[HSE06 hybrid DFT] AgBC4P4 (P-43m): calculated electronic band gap = 4.06 eV
[HSE06 hybrid DFT] LiCa2ReO6 (#12), neutral point defect V_Li, cell size N_atoms = 40 (remark: doubtful: the k-mesh, or the interpolation on it, may be too coarse): calculated largest eigenvalue gap in the neighborhood of the Fermi level = 2.972 eV, calculated HOMO-LUMO energy gap ΔEHL = 0.000 eV
[SevenNet-l3i5 (machine-learned potential)] HfZr2SSe5 (#156), point defect Br_Se (site 3 of 5), site fraction 1/20 (remark: doubtful: it includes the strain energy of another functional's geometry): substitution energy = -0.28 eV
[r2SCAN meta-GGA] SrMgTiPt2 (I-4m2), (100) surface, 4.3 Å film: average nearest-neighbor distance ⟨dNN⟩ = 2.613 Å, slab thickness between the outermost nuclei = 2.961 Å, shortest interatomic contact = 2.410 Å
[r²SCAN+D3(BJ)] ScSbSe2S (#6): average volume per atom = 25.2 Å³/atom
[PET-OMat-S (machine-learned potential)] Pt2Si3 (#194), point defect Re_Si (4-fold site), site fraction 1/18: substitution energy = 2.90 eV
[DFT (PBEsol)] Sc6CoNiIn4 (I4/mmm): net magnetization = 0.05 μ_B/atom
[MACE-MPA-0 (machine-learned potential)] YPtAg (Cmcm): average volume per atom = 20.9 Å³/atom